Simulation summary

compound; symmetry; system; theory; result
MgTa3N4; P-3m1; (01-13)-oriented surface; DFT (r2SCAN); surface energy per unit area 1.88 J/m^2
Cs4Hg3Zn3Ge2Se12; C2/c; -; DFT (r2SCAN); maximum directional lattice thermal conductivity at 300 K from the Boltzmann transport equation with r2SCAN 0.33 W/(m K)